Calculated properties

Calculations on Y2AuS (Cmcm) with DFT (r2SCAN) yield an average QTAIM atomic volume of Y of 15.8 Å³, an average QTAIM atomic volume of Au of 31.4 Å³ and an average QTAIM atomic volume of S of 28.3 Å³.
With DFT (r2SCAN), we obtain for SrRh2O4 (Pnma) an average QTAIM atomic volume of Sr of 14.2 Å³, an average QTAIM atomic volume of Rh of 12.1 Å³ and an average QTAIM atomic volume of O of 10.5 Å³.